First-principles data

## borosilicate glass with four B to 15 Si (modelled as Si30B8O72), reaction B-O + H2O → B-OH + H-O of one molecule with one B-O bond, at one 1.36 Å bond picked as typical, with the attacked B bonded to 3 O, and the leaving O to 1 B and 1 Si at an angle of 125° to the bond
r2SCAN+rVV10 results
remark: this method missed its lab check on reaction energies; the glass is a bond-switching model
reaction energy ΔE referenced to the isolated molecule and the bare glass, negative if favorable: -0.18 eV